[r2SCAN] cubic KBaEuWO6 in F-43m, cubic: effective valence band density of states (300 K) = 1.4e+20 cm⁻³, spacing between the uppermost valence band and the next one of like spin = 0.00 eV, depth of the opposite-spin valence-band top below the VBM = 0.43 eV
[r²SCAN+U] triclinic Cs3Mo4O4(PO4)3 in P1, triclinic: effective valence band density of states (300 K) = 1.7e+20 cm⁻³, spacing between the uppermost valence band and the next one of like spin = 0.01 eV, depth of the opposite-spin valence-band top below the VBM = 0.31 eV
[r2SCAN] monoclinic Na2MgUS4 in P2/m, monoclinic: effective valence band density of states (300 K) = 3e+20 cm⁻³, spacing between the uppermost valence band and the next one of like spin = 0.43 eV, depth of the opposite-spin valence-band top below the VBM = 1.80 eV
[r²SCAN+U] triclinic V4O3F9 in P1, triclinic: effective valence band density of states (300 K) = 4.8e+20 cm⁻³, spacing between the uppermost valence band and the next one of like spin = 0.03 eV, depth of the opposite-spin valence-band top below the VBM = 0.03 eV
[r²SCAN+U] monoclinic Fe6O7F5 in C2, monoclinic: effective valence band density of states (300 K) = 1.1e+20 cm⁻³, spacing between the uppermost valence band and the next one of like spin = 0.11 eV, depth of the opposite-spin valence-band top below the VBM = 0.15 eV
[r2SCAN] monoclinic Rb3ScCr2S6 in C2/m, monoclinic: effective valence band density of states (300 K) = 1.5e+20 cm⁻³, spacing between the uppermost valence band and the next one of like spin = 0.00 eV, depth of the opposite-spin valence-band top below the VBM = 0.15 eV
[r²SCAN+rVV10] CrSeCl in P3m1: effective valence band density of states (300 K) = 4.3e+20 cm⁻³, spacing between the uppermost valence band and the next one of like spin = 0.00 eV, depth of the opposite-spin valence-band top below the VBM = 0.09 eV
[r²SCAN+U] monoclinic LiCeI3 in P21/m, monoclinic: effective valence band density of states (300 K) = 5.4e+19 cm⁻³, spacing between the uppermost valence band and the next one of like spin = 0.08 eV, depth of the opposite-spin valence-band top below the VBM = 2.75 eV
[r2SCAN] monoclinic NaRhF6 in C2/m, monoclinic: effective valence band density of states (300 K) = 4.3e+20 cm⁻³, spacing between the uppermost valence band and the next one of like spin = 1.81 eV, depth of the opposite-spin valence-band top below the VBM = 0.55 eV
[r²SCAN+U] rhombohedral In3VO6 in R-3, rhombohedral: effective valence band density of states (300 K) = 2e+20 cm⁻³, spacing between the uppermost valence band and the next one of like spin = 0.08 eV, depth of the opposite-spin valence-band top below the VBM = 2.09 eV
[r²SCAN+U] trigonal ZnMnF6 in P-31c, trigonal: effective valence band density of states (300 K) = 1.2e+21 cm⁻³, spacing between the uppermost valence band and the next one of like spin = 0.00 eV, depth of the opposite-spin valence-band top below the VBM = 0.01 eV
[r²SCAN+U] brannerite-type manganese(II) metavanadate in C2/m, monoclinic: effective valence band density of states (300 K) = 4.4e+19 cm⁻³, spacing between the uppermost valence band and the next one of like spin = 0.87 eV, depth of the opposite-spin valence-band top below the VBM = 1.71 eV
[r2SCAN] triclinic Li2PaMoO6 in P-1, triclinic: effective valence band density of states (300 K) = 1.5e+20 cm⁻³, spacing between the uppermost valence band and the next one of like spin = 2.38 eV, depth of the opposite-spin valence-band top below the VBM = 2.41 eV
[r²SCAN+U] rhombohedral CoTi4(PO4)6 in R-3, rhombohedral: effective valence band density of states (300 K) = 9.1e+19 cm⁻³, spacing between the uppermost valence band and the next one of like spin = 0.11 eV, depth of the opposite-spin valence-band top below the VBM = 0.02 eV
[r²SCAN+rVV10] CsCuInCl6 in C2: effective valence band density of states (300 K) = 1.1e+21 cm⁻³, spacing between the uppermost valence band and the next one of like spin = 0.25 eV, depth of the opposite-spin valence-band top below the VBM = 0.05 eV
[r²SCAN+U] monoclinic NaMnP2O7 in P21, monoclinic: effective valence band density of states (300 K) = 1.9e+20 cm⁻³, spacing between the uppermost valence band and the next one of like spin = 0.25 eV, depth of the opposite-spin valence-band top below the VBM = 0.79 eV
[r²SCAN+rVV10] monoclinic Rb2PaNp2Se6 in C2/m, monoclinic: effective valence band density of states (300 K) = 1e+21 cm⁻³, spacing between the uppermost valence band and the next one of like spin = 0.43 eV, depth of the opposite-spin valence-band top below the VBM = 1.99 eV
[r2SCAN] monoclinic YbYGe2O7 in C2, monoclinic: effective valence band density of states (300 K) = 1.9e+21 cm⁻³, spacing between the uppermost valence band and the next one of like spin = 0.00 eV, depth of the opposite-spin valence-band top below the VBM = 0.48 eV
[r²SCAN+U] monoclinic CoRhF6 in C2, monoclinic: effective valence band density of states (300 K) = 6.6e+20 cm⁻³, spacing between the uppermost valence band and the next one of like spin = 0.03 eV, depth of the opposite-spin valence-band top below the VBM = 0.25 eV
[r²SCAN+U] NiCr2TiO6 in R3: effective valence band density of states (300 K) = 1.3e+21 cm⁻³, spacing between the uppermost valence band and the next one of like spin = 0.01 eV, depth of the opposite-spin valence-band top below the VBM = 0.67 eV
[r2SCAN] cubic MgPuF6 in Fm-3m, cubic: effective valence band density of states (300 K) = 1.6e+21 cm⁻³, spacing between the uppermost valence band and the next one of like spin = 0.19 eV, depth of the opposite-spin valence-band top below the VBM = 2.45 eV
[r2SCAN] orthorhombic KCaCd2F8 in Pmmm, orthorhombic: effective valence band density of states (300 K) = 5.6e+20 cm⁻³, spacing between the uppermost valence band and the next one of like spin = 0.00 eV, depth of the opposite-spin valence-band top below the VBM = 0.01 eV
[r²SCAN+rVV10] monoclinic Tl4NpSe4 in C2/m, monoclinic: effective valence band density of states (300 K) = 9.1e+18 cm⁻³, spacing between the uppermost valence band and the next one of like spin = 0.34 eV, depth of the opposite-spin valence-band top below the VBM = 0.26 eV
[r2SCAN] monoclinic CsRbPuO3 in C2/c, monoclinic: effective valence band density of states (300 K) = 1e+21 cm⁻³, spacing between the uppermost valence band and the next one of like spin = 0.00 eV, depth of the opposite-spin valence-band top below the VBM = 1.41 eV